Calculated properties

We ran r2SCAN with HSE06 band edges on the rubidium self-interstitial (Rb_i) in hexagonal rubidium magnesium fluoride (space group P6_3/mmc) (in the growth limit that most favours this defect) and found that its E_form (EF at midgap) is 2.16 eV.

When gallium incorporated on the germanium sublattice (Ga_Ge) in Ge7 Sn1 Te8 (space group R3m) (9b (0.17 0.83 0.33), allowed μi giving the lowest defect E_form) is calculated with r2SCAN+rVV10 with HSE06 band edges, the E_form (EF at midgap) is 0.22 eV.

When antisite tungsten on the scandium sublattice (W_Sc) in N3 Sc1 W1 (space group R3c) (host decomposition products as atomic reservoirs) is calculated with r2SCAN with HSE06 band edges (remark: further charges may be stable), the E_form (EF at midgap) is -1.36 eV.

We ran r2SCAN with HSE06 band edges on tungsten incorporated on the niobium sublattice (W_Nb) in M-fergusonite lutetium niobate (in the growth limit that most favours this defect) and found that its E_form (EF at midgap) is -0.93 eV.